Task: estimate the SevenNet-l3i5 (machine-learned potential) result for PbAl2TiO6 (space group P4/mmm) (remark: without LO-TO splitting).
Answer: highest zone-center phonon 969 cm⁻¹

Task: estimate the PBEsol result for B2 NbRu (space group Pm-3m) (remark: without LO-TO splitting).
Answer: highest zone-center phonon 128 cm⁻¹

Q: What does LDA give for delta′-NbN (space group P6₃/mmc) (remark: without LO-TO splitting)?
A: The highest zone-center phonon is 678 cm⁻¹.

Task: estimate the PET-MAD-S 1.6 (machine-learned potential) result for Li₃AuI₄ (space group I4/mmm) (remark: without LO-TO splitting).
Answer: highest zone-center phonon 203 cm⁻¹

Q: What does PBE give for rock-salt ZrC (space group Fm3̄m) (remark: without LO-TO splitting)?
A: The highest zone-center phonon is 417 cm⁻¹.
As measured, it has a zone-centre TO phonon of 434 cm⁻¹ (zone-centre optical mode, TO and LO not distinguished).

Q: What does LDA give for fluorite-type AuGa₂ (remark: without LO-TO splitting)?
A: The highest zone-center phonon is 157 cm⁻¹.

Task: estimate the PET-MAD-S 1.6 (machine-learned potential) result for TeMoS₆ (space group P4/mmm) (remark: without LO-TO splitting).
Answer: highest zone-center phonon 405 cm⁻¹

Q: What does LDA give for chalcopyrite AgAlTe₂ (ε_[100] = +1.5%, uniaxial) (remark: without LO-TO splitting)?
A: The highest zone-center phonon is 315 cm⁻¹.

Q: What does PET-OMat-S (machine-learned potential) give for GaAlNP (space group P3m1) (+2.4% uniaxial strain along [11-20]) (remark: without LO-TO splitting)?
A: The highest zone-center phonon is 644 cm⁻¹.

Q: What does PET-MAD-S 1.6 (machine-learned potential) give for B3PAs2 (space group Imm2) (+2.4% biaxial strain in the (100) plane, other dimensions held) (remark: without LO-TO splitting)?
A: The highest zone-center phonon is 707 cm⁻¹.

Task: estimate the PBE result for a sheet of HfSTe (+1% biaxial strain in its plane) (remark: without LO-TO splitting).
Answer: highest zone-center phonon 276 cm⁻¹

Task: estimate the PET-OMat-S+D3(BJ) (machine-learned potential) result for CuPt-ordered GaAlAs₂ (remark: without LO-TO splitting).
Answer: highest zone-center phonon 361 cm⁻¹

Task: estimate the LDA result for B1 ZrN (biaxial ε∥ = +1%, (001) plane) (remark: without LO-TO splitting).
Answer: highest zone-center phonon 527 cm⁻¹

Task: estimate the PET-MAD-S 1.6 (machine-learned potential) result for In₅GaP₅Sb (space group P3m1) (remark: without LO-TO splitting).
Answer: highest zone-center phonon 349 cm⁻¹

Task: estimate the PBEsol result for SnSi3 (space group P-3m1) (-0.5% biaxial strain in the (10-10) plane) (remark: without LO-TO splitting).
Answer: highest zone-center phonon 472 cm⁻¹

Q: What does optB88-vdW give for MoSeTe (space group P6̄m2) (remark: without LO-TO splitting)?
A: The highest zone-center phonon is 321 cm⁻¹.